DFT results

Rh3Ni4 (I4/mmm) by SevenNet-l3i5 (machine-learned potential) → volume 12 Å³ per atom
RhSbO₄ (I4₁md, no. 109) by PBEsol+DMFT → long-time d-shell moment in the paramagnet (maximum over sites) 0.000 μB, largest unscreened (instantaneous) d-shell local moment 1.014 μB
strontium nickelate (Pnma, no. 62), (001) face, 8.0 Å film by HISS → magnetization M 0.3 μB/atom
TiTe₅ (Cmcm, no. 63) by HSE06+D3(BJ) (remark: doubtful: it includes the strain energy of another functional's geometry) → ΔE_f -0.4 eV per atom
Ag₂Cu₃Al₅ (Cm, no. 8) by r2SCAN meta-GGA → ΔE_f -0.1 eV per atom
copper gallium telluride (P3m1, no. 156), (11-20) face, 6.4 Å film by DFT (PBEsol) → surface energy 0.3 J m⁻²
Ni₂ZrGe₂ (I4/mmm, no. 139) by HSE06 hybrid DFT → calculated band gap E_g 0.0 eV
Fe₄Pt₂Pd₃ (C2/m, no. 12), (100) face, 16.0 Å film by HSE06 hybrid DFT → N(E) within ~0.2 eV of E_F 0.335 states/eV per atom, highest spin moment of any atom 3.594 μB
Ag₈CuSn₂ (C2/m, no. 12) by WC (remark: doubtful: it includes the strain energy of another functional's geometry) → ΔE_f 0.0 eV per atom
Zr4TaN4 (I4/m) by DFT (PBEsol) → ΔE_f -1.7 eV per atom
TiHf₂TaSe₈ (P2/m, no. 10), point defect Cl_Se (site 2 of 4), 1 in 16 by HSE06+D3(BJ) (remark: doubtful: a reported test of magnetic order or of stability may not show what is said of it) → N(E) within ~0.4 eV of E_F 0.157 states/eV per atom
CdZnS₂ (Pmc2₁, no. 26), (010) face, 20.6 Å film by r2SCAN meta-GGA → E_vac − E_VBM 6.1 eV